First-principles data

r²SCAN run on BaCdGa (space group P6_3/mmc, hexagonal), at the lattice parameters of BaCdSn finished: mean nearest-neighbour distance = 3.157 angstrom, mean Ga-site bond distance (CN = 3) = 2.858 angstrom
HSEsol run on MnNi3Ga2 (space group P-3m1) finished: calculated band-gap energy = 0.00 eV
HISS run on Y2ZnIn (space group P4/mmm, tetragonal) (remark: without LO-TO splitting) finished: maximum zone-center phonon frequency (no LO-TO splitting) = 161 1/cm
r²SCAN run on SrHgO2 (space group P6_3/mmc, hexagonal) finished: softest optical mode frequency at q = 0 (negative if unstable) = 18.85 1/cm, mean electronic dielectric constant ε∞ = 3.546, static refractive index n(0) averaged over directions = 1.883, signed birefringence (nε − nω) = 0.274